DFT results

According to DFT (r2SCAN), Hf3ZrMn2 (P4/mmm) has a net spin moment of 0.00 μB per atom. At the r²SCAN+U level, CsBe2UF8 (R32) shows a net spin moment of 0.25 μB per atom. At the DFT (r2SCAN) level, Ca2BiZnO5 (Cmc21) shows a net spin moment of 0.00 μB per atom. At the DFT (r2SCAN) level, Co12Zn2P7 (P-6) shows a net spin moment of 0.11 μB per atom. At the DFT (r2SCAN) level, Mn4RhS8 (C2/m) shows a net spin moment of 0.00 μB per atom. At the DFT (r2SCAN) level, K2BaPuF8 (I-4m2) shows a net spin moment of 0.33 μB per atom. According to DFT (r2SCAN), La3Hf2N6 (I4/mmm) has a net spin moment of 0.09 μB per atom. At the DFT (r2SCAN) level, Ba2CeScO6 (I4/m) shows a net spin moment of 0.10 μB per atom. At the DFT (r2SCAN) level, MnFeNi4 (C2/m) shows a net spin moment of 1.51 μB per atom. At the DFT (r2SCAN) level, V6MnGa (Pm-3) shows a net spin moment of 0.02 μB per atom. At the r²SCAN+U level, SrZnMnF6 (P312) shows a net spin moment of 0.56 μB per atom. According to DFT (r2SCAN), CuZnIrO4 (Imma) has a net spin moment of 0.00 μB per atom.